Computed values

Zr6In2N [P4/mmm, no. 123], uniaxially strained by +1% along [110], zero transverse strain; PET-OMat-S (machine-learned potential); elastic strain energy 1.150 meV atom⁻¹; uniaxial stress σ (positive in tension) 1.772 GPa
W3Mo4 [Fmm2, no. 42], -0.8% [001] uniaxial strain; EAM (force field); elastic strain energy 1.123 meV atom⁻¹; uniaxial stress σ (positive in tension) -2.844 GPa